Experimentally, PbSe (Fm-3m) has a zone-centre LO phonon of 133 cm⁻¹ (NaCl type, 300 K). According to HSE, rock-salt PbSe in Fm-3m has a highest phonon at Γ with LO-TO splitting of 147 cm⁻¹ and a LO phonon at Γ of 147 cm⁻¹. According to B3LYP, Cs2SO4 in Pnma has a highest phonon at Γ with LO-TO splitting of 1143 cm⁻¹. According to r²SCAN, Be in P6₃/mmc, hexagonal (remark: the same as without the splitting, since it has no polar mode) has a highest phonon at Γ with LO-TO splitting of 710 cm⁻¹. According to PBE0, rutile ZnF₂ in P4₂/mnm, tetragonal has a highest phonon at Γ with LO-TO splitting of 513 cm⁻¹. At the HSE06+D3 level, CdCl₂ in R-3m, rhombohedral shows a highest phonon at Γ with LO-TO splitting of 239 cm⁻¹. In experiments on ZrO2 (Fm-3m), the zone-centre LO phonon is 680 cm⁻¹ (fluorite). According to B3LYP, c-ZrO₂ has a highest phonon at Γ with LO-TO splitting of 667 cm⁻¹ and a LO phonon at Γ of 667 cm⁻¹. According to HSEsol, zero-dimensional perovskite Cs₄PbBr₆ in R-3c, rhombohedral has a highest phonon at Γ with LO-TO splitting of 130 cm⁻¹. According to DFT-LDA, rutile SnO₂ in P4₂/mnm, tetragonal has a highest phonon at Γ with LO-TO splitting of 755 cm⁻¹. At the r2SCAN+D4 level, orthorhombic K₃SbS₄ shows a highest phonon at Γ with LO-TO splitting of 389 cm⁻¹. According to DFT-LDA, K₃GdF₆ in P2₁/c, monoclinic has a highest phonon at Γ with LO-TO splitting of 475 cm⁻¹. As measured, GaN (P63mc) has a zone-centre LO phonon of 741 cm⁻¹ (E1, Raman). According to DFT-LDA, wurtzite GaN in P6₃mc, hexagonal has a highest phonon at Γ with LO-TO splitting of 736 cm⁻¹. At the r2SCAN, harmonic level, pyrochlore Nd₂Zr₂O₇ shows a highest phonon at Γ with LO-TO splitting of 752 cm⁻¹. At the r²SCAN level, KPb₂Cl₅ in P2₁/c, monoclinic (remark: it relaxed far from the starting structure) shows a highest phonon at Γ with LO-TO splitting of 227 cm⁻¹. According to GGA-PBEsol, covellite CuS in P6₃/mmc, hexagonal (remark: the same as without the splitting, since it is a metal in PBEsol) has a highest phonon at Γ with LO-TO splitting of 447 cm⁻¹. According to r2SCAN+rVV10, inverse spinel NiFe2O4 in Imma (remark: with HSE06's ε∞) has a highest phonon at Γ with LO-TO splitting of 712 cm⁻¹. According to rVV10, monoclinic CuO in C2/c, monoclinic (remark: the same as without the splitting, since it is a metal in rVV10) has a highest phonon at Γ with LO-TO splitting of 518 cm⁻¹. At the r2SCAN, harmonic level, wolframite-type MgWO₄ in P2/c, monoclinic shows a highest phonon at Γ with LO-TO splitting of 924 cm⁻¹. When CaF2 (Fm-3m) is measured, the zone-centre LO phonon is 468 cm⁻¹ (fluorite, 200 K). According to HSE06+D3, CaF2 in Fm-3m has a highest phonon at Γ with LO-TO splitting of 483 cm⁻¹ and a LO phonon at Γ of 483 cm⁻¹. According to r²SCAN, cubic perovskite BaZrO₃ has a highest phonon at Γ with LO-TO splitting of 692 cm⁻¹. According to r2SCAN+rVV10, harmonic, cubic Cs₂AgBiBr₆ has a highest phonon at Γ with LO-TO splitting of 182 cm⁻¹. Experiment gives Ge (Fd-3m) a zone-centre LO phonon of 300 cm⁻¹ (diamond, degenerate with TO). At the r²SCAN level, diamond-cubic Ge in Fd-3m, cubic shows a highest phonon at Γ with LO-TO splitting of 297 cm⁻¹. At the r2SCAN, harmonic level, 312 MAX phase Ti₃GeC₂ (remark: the same as without the splitting, since it is a metal in r²SCAN) shows a highest phonon at Γ with LO-TO splitting of 675 cm⁻¹. According to r2SCAN+D4, 3R-CuCrO₂ (remark: with HSE06's ε∞) has a highest phonon at Γ with LO-TO splitting of 778 cm⁻¹. At the optB86b-vdW level, KEuGeS₄ in P2₁, monoclinic (remark: the same as without the splitting, since it is a metal in optB86b-vdW) shows a highest phonon at Γ with LO-TO splitting of 396 cm⁻¹.